DFT results

Ca2TaMoO6 (P2_1/c) was studied in HSE06, where its computed E_gap equals 2.18 eV.
Mg7In8MoF40 (P-1) was studied in r²SCAN0, where its V/N equals 13.2 Å³/atom.
Ti11O14 (C2/m) was studied in r2SCAN, where its formation energy equals -2.96 eV atom⁻¹.
ZnBeSe2 (Pna2_1) was studied in r²SCAN+rVV10, where its V/N equals 19.6 Å³/atom.
Within r2SCAN, LaNiGeH(201) surface (P4/nmm) (ISPIN = 1) is found to have a surface formation energy of 1.15 J/m².
BaPtTeO6 (P312) (start: r²SCAN) was studied in G0W0 from r²SCAN, where its minimum direct gap from r²SCAN-based G₀W₀ equals 4.46 eV and its r2SCAN-based G0W0 direct–fundamental gap difference equals 0.01 eV.
B2S3 (P21/c) was studied in r²SCAN+rVV10, where its net magnetization equals 0.00 μ_B/atom.
In2GeS(110) surface (I-42d) was studied in HSE06, as a correction to r²SCAN+rVV10, where its E_vac − E_VBM (HSE06) equals 5.21 eV and its electron affinity χ of the lowest-energy surface calculated with HSE06 equals 4.52 eV.
A neutral As vacancy defect in CsAsSe3 (P2_1) (As-rich limit) was studied in r²SCAN+rVV10, where its ΔEf equals 1.26 eV.
Y4Pt3Ga(102) surface (Pm) was studied in r2SCAN, where its surface formation energy equals 1.21 J/m².
Within r2SCAN, CdAl2GeN4 (I-42m) is found to have a net magnetization of 0.00 μ_B/atom.
Hf3SiO (Cmcm) was studied in r²SCAN+rVV10, where its density equals 12.28 g cm⁻³, its decomposition energy (negative if stable) equals 89 meV atom⁻¹, its cohesive energy equals 7.11 eV atom⁻¹ and its total DOS at the Fermi energy equals 0.25 per eV per atom.